Compound & Space group & Theory & Result \\
\hline
V(PO$_{4}$)F & P$\bar{1}$, No. 2 & HSE06 & calculated smallest direct band-gap energy E$_{g}$,dir 2.47 eV \\
Ra$_{2}$SrTi$_{3}$O$_{9}$ & Cmm2, No. 35 & HSE06 & calculated smallest direct band-gap energy E$_{g}$,dir 3.56 eV; calculated E$_{g}$^SOC 3.36 eV; calculated smallest same-k valence-to-conduction gap with SOC 3.49 eV \\
CaCuF4 & Pnc2 & HSE06 & calculated smallest direct band-gap energy E$_{g}$,dir 3.98 eV \\
Ba$_{2}$TiOF$_{6}$ & Cc, No. 9 & HSE06 & calculated smallest direct band-gap energy E$_{g}$,dir 5.86 eV; calculated E$_{g}$^SOC 5.85 eV \\